Calculated properties

[r2SCAN] Ti_Ga with added H near the a-HfO₂/a-InGaZnO₄ interface, depth in a-InGaZnO₄ = 2.9 Å, relative to interface 1 (remark: one site in one model; not checked against measurements): H binding energy with EF at the valence band edge of a-InGaZnO₄ (free-atom reference, positive = bound) = 4.30 eV, binding energy of H relative to a free H atom (positive if bound), Fermi level at midgap of amorphous InGaZnO₄ = 3.54 eV, Eb(H) at EF = EC of a-InGaZnO₄ (vs. free H atom, Eb > 0 means bound) = 2.79 eV
[HSE06] N on O's site with added H near the interface of amorphous SiO2 on amorphous InGaZnO4, 6.3 Å into the amorphous InGaZnO4 from interface 2 (remark: one site in one model; includes a wider rearrangement of the stack; an unsure charge correction; its depth differs with its charge; the passivant doesn't stay bonded at the defect; not checked against measurements): binding energy of H relative to a free H atom (positive if bound), charge state +5 before and after binding = 3.59 eV, binding energy of H relative to a free H atom (positive if bound), charge state +4 before and after binding = 3.47 eV, H binding energy with EF at the valence band edge of a-InGaZnO₄ (free-atom reference, positive = bound) = 5.67 eV, binding energy of H relative to a free H atom (positive if bound), Fermi level at midgap of amorphous InGaZnO₄ = 4.36 eV
[HSE06] C on O's site with added H near the interface of amorphous HfO2 on amorphous InGa3Zn2O8, 1.9 Å into the amorphous InGa3Zn2O8 from interface 1 (remark: one site in one model; includes a wider rearrangement of the stack; an unsure charge correction; the passivant doesn't stay bonded at the defect; its depth differs with its charge; not checked against measurements): Eb(H) at EF = EC of a-InGa₃Zn₂O₈ (vs. free H atom, Eb > 0 means bound) = 2.57 eV
[HSE06] N on C's site with added H near the interface of nitrided SiO2 on the polar faces of 4H-SiC, depth 1.4 Å into 4H-SiC measured from interface 1, the (0001) Si face of 4H-SiC facing nitrided SiO₂ (remark: one site in one model; its depth differs with its charge; not checked against measurements): binding energy of H relative to a free H atom (positive if bound), charge state +1 before and after binding = 0.36 eV, energy required to remove the bound H as a free atom when the Fermi level lies at the 4H-SiC valence band maximum (VBM) = 3.20 eV, binding energy relative to an isolated H atom with the Fermi level at midgap of 4H-SiC (positive = bound) = 1.64 eV
[r2SCAN] O on N's site with added H near the interface of Si3N4 on the polar faces of Al0.25Ga0.75N, Al₀.₂₅Ga₀.₇₅N side of interface 1 with Si₃N₄ (Al₀.₂₅Ga₀.₇₅N(0001), metal polarity), distance 4.1 Å (remark: one site in one model; the passivant doesn't stay bonded at the defect; its depth differs with its charge; not checked against measurements): binding energy relative to an isolated H atom (positive if bound) with the Fermi level at the valence band maximum of Al₀.₂₅Ga₀.₇₅N = 2.27 eV, Eb vs. free H atom (EF = Ev + Eg/2 in Al₀.₂₅Ga₀.₇₅N, > 0 if bound) = 0.82 eV
[r2SCAN] N on O's site with added H near the interface of amorphous Al2O3 on β-Ga2O3(-201), 1.1 Å inside β-phase Ga₂O₃ from interface #1 (remark: one site in one model; the passivant doesn't stay bonded at the defect; includes a wider rearrangement of the stack; not checked against measurements): binding energy (positive if bound) relative to a free H atom (Fermi level at the VBM of β-Ga2O3) = 4.99 eV
[HSE06] an O vacancy with added H near the interface of amorphous HfO2 on amorphous SiO2, 5.5 Å into the amorphous HfO2 from interface 1 (remark: one site in one model; not checked against measurements): binding energy of H relative to a free H atom (positive if bound), charge state +1 before and after binding = 3.68 eV, Eb(H) at EF = EC of a-HfO₂ (vs. free H atom, Eb > 0 means bound) = 2.47 eV